Simulation summary

| compound | symmetry | method | remark | computed band-gap energy [eV] | experiment |
|---|---|---|---|---|---|
| Cu₂Se | P42₁2 | r2SCAN+rVV10 | - | 0.00 | Cu2Se (phase not stated): band gap = 1.2 eV (298 K, direct) |
| WHgS₂ | P3̄m1 | r2SCAN+rVV10 | - | 0.00 | - |
| ZrRuOsSi | P4/nmm | HSE06 | - | 0.82 | - |
| Ga₂InCa₂GeSi₂O₁₂F | P2₁/m | G0W0 with spin-orbit coupling | - | 6.27 | - |
| RbAsP₂O₇ | C2 | HSE06 | - | 6.32 | - |
| WBa₆O₆F₆ | R3̄ | HSE06 | - | 4.76 | - |
| Al₃Sm₂O₆N | P4̄2₁m | HSE06 | 4f levels left out | 4.99 | - |
| TeSe2 | P-1 | HSE06 | - | 0.66 | - |